Computed values

- borosilicate glass (BSG) with 4 B atoms per 15 Si atoms (Si30B8O72 cell), reaction B-O + H2O → B-OH + H-O of one molecule with one B-O bond, local environment of one typical 1.37 Å bond: 3 O around the attacked B, 1 B and 1 Si around the departing O, with a 130° bond angle at the latter: r2SCAN+rVV10 (remark: barely checked against measurements; the glass is a bond-switching model; probably about 0.2 eV too low, to judge by coupled cluster on molecules) energy of the transition state with respect to the separated reactants (free molecule and glass) 0.79 eV
- HF-induced splitting of GaCl2(H2O)-NH2 (GaN model cluster) at its Ga–N bond under aqueous conditions, 3 additional explicit waters, etchant concentration 1 mol/L, via initial coordination of the entering group to the metal: ωB97M-V/SMD//B3LYP-D4 (remark: this method missed its lab check; the change with temperature is unreliable; the metal has fewer neighbors than in many solids, so may react far more easily than its film; the metal may hold too few waters; ωB97M-V's barriers on metals are below measured ones) activation free energy at 80 °C (largest rise from the reactants or any earlier minimum) 57.8 kJ/mol, log10 of the pseudo-first-order Eyring rate constant per bond in s⁻¹ at 80 °C and 1 mol/L etchant 4.3
- pristine Ru(0001), reaction AlMe3 → AlMe2* + Me* (AlMe3 = trimethylaluminium) at a full inhibitor layer of acetic acid (bound by AcOH → C2H3O2* + ½ H2; 7.6 per nm²), less one molecule per cell,, A = 1.57 nm² per cell: rev-vdW-DF2//r2SCAN+rVV10 (remark: not checked against measurements; the top may be a constrained point on the way into the layer) transition-state level, with the zero of energy at the separated reactants -0.14 eV
- step in which adsorbed Rh(CH3)(PF3)2 and adsorbed H react to give adsorbed Rh(PF3)2 and adsorbed CH4 on Al/Rh-terminated RhAl(110): rev-vdW-DF2 d(Rh–C) at the transition state for the bond being cleaved 2.31 angstrom, TS C···H distance (bond formation) 1.58 angstrom, modulus of the imaginary harmonic frequency of the transition structure on a rigid slab 818 cm⁻¹, net atomic Bader charges summed over the adsorbate in the transition state -0.88 e, zero-point energy contribution to the forward activation barrier -0.02 eV
- Al(OEt)3 adsorbed on hydroxylated α-Al2O3(0001), with 15.3 bridging OH per nm², non-dissociative adsorption, θ = 0.73 nm⁻²: r2SCAN+rVV10 energy cost of deforming the surface to its adsorbed geometry 0.60 eV, adsorbate distortion energy 1.13 eV, interaction energy between the deformed adsorbate and the deformed surface -4.63 eV, nonlocal dispersion contribution to the adsorption energy -0.64 eV
- dissociative attachment of a free electron to GaCl2(OCH2CF3) (gas phase, products GaCl(OCH2CF3)⁻ and Cl): B2GP-PLYP-D3(BJ)//ωB97X-D3(BJ) (remark: not checked against measurements) minimum energy thermochemically required for the reaction at 0 K 1.10 eV
- rutile germanium oxide, aluminum incorporated on the germanium sublattice paired with the hydrogen interstitial, charge state 0: DFT (r2SCAN) (remark: such values missed their lab check) initial-state chemical shift of the oxygen 1s binding energy, referenced to the perfect lattice, for the atom with the higher value of 2 distinct kinds lying 2.6 Å from the centre of the defect 0.07 eV, initial-state shift in O 1s core-electron binding energy (ΔCEBE) from its perfect-crystal value, for a single atom 2.7 Å from the defect center 0.07 eV, initial-state Ge 2p BE shift vs. pristine bulk (one atom at 2.8 Å from the defect center, lower-valued of 2 distinct environments there) 0.01 eV, initial-state chemical shift of the germanium 2p binding energy, referenced to the perfect lattice, for the atom with the higher value of 2 distinct kinds lying 2.8 Å from the centre of the defect 0.24 eV, initial-state O 1s BE shift vs. pristine bulk (one atom at 2.9 Å from the defect center, lower-valued of 2 distinct environments there) -0.59 eV, initial-state chemical shift of the oxygen 1s binding energy, referenced to the perfect lattice, for the atom with the higher value of 2 distinct kinds lying 2.9 Å from the centre of the defect 0.19 eV
- zincblende Si0.5Ge0.5, sulfur incorporated on the silicon sublattice, an ordered alloy, charge +2, atom: Si with 4 Ge at 2.39 to 2.42 Å, 4.0 Å from the defect: r2SCAN ΔSCF (remark: such values missed their lab check; one k-point can split like atoms by about 0.3 eV; the frozen core may make Si's shifts 10 to 20% too large) Si 2p core-level shift relative to the perfect crystal 0.55 eV, initial-state contribution to the Si 2p core-level shift relative to the perfect crystal 0.55 eV, core-hole screening component of the silicon 2p XPS chemical shift vs. the defect-free crystal 0.00 eV
- indium gallium zinc oxide (P2/m), nitrogen incorporated on the oxygen sublattice paired with the indium vacancy, Ga and Zn ordered in rows, charge 0, spin 1, on the In site with 6 O at a mean 2.19 Å and the O site with 1 Ga and 3 In at a mean 2.15 Å, about C1 symmetry, nucleus: N with 1 O at 1.23 Å, 1 Zn at 2.13 Å and 2 In at 2.36 to 2.45 Å, part of the defect and with the most spin: r2SCAN on HSE06 geometries ¹⁴N nuclear quadrupole coupling constant 1.79 MHz, net unpaired spin inside the atomic Voronoi polyhedron 0.847 electrons
- Sc2Au2Sn (P4/mbm), relaxed using the r2SCAN functional: LAK + Boltzmann transport with a constant mean free path (remark: not checked against measurements) orbital magnetoresistance with the field perpendicular to the current (three-axis average, field × mean free path = 100 T nm) 1.2 %, orbital magnetoresistance with the field perpendicular to the current (three-axis average, field × mean free path = 1000 T nm) 41 %, longitudinal orbital MR (three-axis average, field × mean free path = 100 T nm) 0.67 %, longitudinal orbital MR (three-axis average, field × mean free path = 1000 T nm) 13 %
- Al0.25Ga0.75As coherently grown on (001)-oriented GaAs, Al atom (bonded to 4 As at 2.45 Å; 0.7 Å into the Al0.25Ga0.75As from the interface) in a stack: hybrid DFT (HSE06) (remark: one small model of the interface; the alloy is an ordered stand-in) ground-state intrinsic atomic orbital charge q_IAO of Al 0.31 e
- transition state of the gas-phase ligand exchange Pt(acac)2 + AlH3 → PtH(acac) + AlH2(acac), singlet path; acac: acetylacetonate: ωB97X-D3(BJ) Al-O distance (forming bond) 1.89 angstrom, Mayer bond order (MBO) of the Al–O bond being formed 0.53
- wurtzite GaN with Y on 50% of the cation sites, stress-free, one quasi-random Ga24Y24N48 cell, lowest unconstrained path found for polarization reversal in 48 formula units: DFT (r2SCAN) (remark: not checked against measurements) ferroelectric switching barrier 37.6 meV per formula unit
- Ir(CH2CHCH2)(CO)2(ads) → Ir(CH2CHCH2)(CO)(ads) + CO(ads) on Ir(111): rev-vdW-DF2 d(Ir–C) at the transition state for the bond being cleaved 3.12 angstrom, modulus of the imaginary harmonic frequency of the transition structure on a rigid slab 49 cm⁻¹, net atomic Bader charges summed over the adsorbate in the transition state -0.05 e, zero-point energy contribution to the forward activation barrier -0.02 eV
- neutral Ba atom interacting with a neutral Ir atom in vacuum, ΔE = E_pair − ΣE_atom, lowest electronic state identified: scalar-relativistic PBE0 (remark: not checked against measurements) interatomic potential energy U(r) at r = 0.4 Å 8973.8 eV, interatomic potential energy U(r) at r = 0.45 Å 6255.7 eV, interatomic potential energy U(r) at r = 0.5 Å 4514.7 eV, interatomic potential energy U(r) at r = 0.6 Å 2501.1 eV, interatomic potential energy U(r) at r = 0.7 Å 1437.8 eV, interatomic potential energy U(r) at r = 0.8 Å 859.9 eV
- neutral Tc atom interacting with a neutral Ru atom in vacuum, ΔE = E_pair − ΣE_atom, lowest electronic state identified: scalar-relativistic ωB97M-V (remark: not checked against measurements) interatomic potential energy U(r) at r = 1.3 Å 35.19 eV, interatomic potential energy U(r) at r = 1.4 Å 18.79 eV, interatomic potential energy U(r) at r = 1.5 Å 8.891 eV, interatomic potential energy U(r) at r = 1.6 Å 3.234 eV, interatomic potential energy U(r) at r = 1.8 Å -1.227 eV, interatomic potential energy U(r) at r = 2 Å -1.587 eV
- Al-incorporated HfO2/SiO2 on Si(001), O atom (bonded to 2 Si at 1.63 to 1.64 Å with an angle of 119°; 2.4 Å into the amorphous SiO2 from the SiO2/HfO2 interface nearest the channel's lower face) in a stack: HSE06 ΔSCF (remark: atoms' shifts narrowly missed their lab check; one small model of the interface) O 1s core-electron binding-energy shift ΔEb against the interior average of the amorphous SiO2 on the top face of the channel 0.24 eV
- bare Pt(111), reaction Mo(CO)6 → Mo(CO)5* + CO* (dissociative adsorption), 1.07 nm² cell: r2SCAN+rVV10 (remark: not checked against measurements; its electronic state is in doubt) binding energy before reaction (negative if bound) -2.95 eV, reaction energy ΔE, separated reactants → product -3.82 eV, reaction energy relative to the separated reactants, product at the best site found -4.06 eV
- perovskite BaZrO3, (110) film at -2% biaxial strain, space group Imma: HSE06 on r2SCAN+rVV10 geometries (remark: not checked against measurements) calculated band gap 4.8 eV
- reaction of OH⁻(aq) with the low-k SiOCH model cluster Si(OSiH3)3-CH3 that cleaves the Si–C bond, associative attack at 1 molar etchant, with 3 more water molecules included explicitly: ωB97M-V/C-PCM//B3LYP-D4 (remark: this method missed its lab check; the change with temperature is unreliable; B3LYP-D4 and ωB97M-V disagree, so the saddle may be misplaced) log10 of the pseudo-first-order Eyring rate constant per bond in s⁻¹ at 80 °C and 1 mol/L etchant -8.3
- wurtzite gallium mononitride, aluminum incorporated on the gallium sublattice, most stable geometry for each charge state: DFT (r2SCAN) (remark: not checked against measurements) relaxation volume of the defect with charge 0 -2.0 Å³, dE_f/dε for biaxial strain in the (001) plane, tension positive, q = 0 34 meV/%, strain coefficient of the formation energy for uniaxial stress along [100], tension positive, charge state q = 0 11 meV/%
- amorphous In-Ga-Zn-O (In:Ga:Zn = 3:1:2), Zn atom (bonded to 4 O; 3.83 Å from the defect) at an O vacancy (charge +2; the missing O was bonded to 1 In, 1 Ga and 2 Zn; nearest metals Zn at 2.6 Å, Zn at 2.9 Å, Ga at 3.1 Å, In at 3.1 Å and In at 3.4 Å): LAK on r2SCAN geometries (remark: such values missed their lab check; a learned potential made the glass; includes a lasting rearrangement of the glass) ⁶⁷Zn C_Q -15.9 MHz
- amorphous HfO2 with 6.7 OH per nm², reaction [C2H3O2]* + HfCp2Me2 → Me* + [C2H3O2]Hf(C5H5)2Me* (HfCp2Me2 = bis(cyclopentadienyl)dimethylhafnium) at a full inhibitor layer of acetic acid (bound by AcOH + OH* → C2H3O2* + H2O; 6.7 per nm²), less one molecule per cell,, 1.19 nm² cell: rev-vdW-DF2//r2SCAN+rVV10 (remark: not checked against measurements; an unconfirmed saddle; one patch of a glass that a learned potential made) transition-state level, with the zero of energy at the separated reactants 0.95 eV, Ea from the adsorbed state 1.58 eV
- reaction C6H6* → CHCHCHCHCHCH* on Co(0001): harmonic transition-state theory on optB88-vdW//rev-vdW-DF2 (remark: the same calculation in rev-vdW-DF2 missed its lab check on barriers) decadic logarithm of the forward rate coefficient in s⁻¹ at 200 °C 2.4, decadic logarithm of the forward rate coefficient in s⁻¹ at 300 °C 4.1, decadic logarithm of the forward rate coefficient in s⁻¹ at 400 °C 5.3, lg(k_rev/s⁻¹) at 300 °C 9.8, log10 of the reactive uptake coefficient per gas-surface collision at T = 300 °C -0.1